DFT results

According to r²SCAN+rVV10 with HSE06 band edges, beryllium telluride (100) covered by lithium hydroxide (001) has a valence offset (film less substrate) of -3.79 eV and a conduction offset (film less substrate) of 0.0151 eV.
According to r²SCAN+rVV10 with HSE06 band edges, Fm-3m MgSe(100) on P63mc MgTe(10-10), fit 2 has a valence offset (film less substrate) of -0.178 eV and a conduction offset (film less substrate) of -0.754 eV.
According to r²SCAN+rVV10 with HSE06 band edges, potassium arsenide (0001) covered by potassium iodide (110), coincidence cell 2 has a valence offset (film less substrate) of -3.28 eV and a conduction offset (film less substrate) of 0.706 eV.
At the r²SCAN+rVV10 with HSE06 band edges level, cubic hafnium oxide (111) covered by magnesium chloride (0001), coincidence cell 2 shows a valence offset (film less substrate) of -1.18 eV and a conduction offset (film less substrate) of 0.391 eV.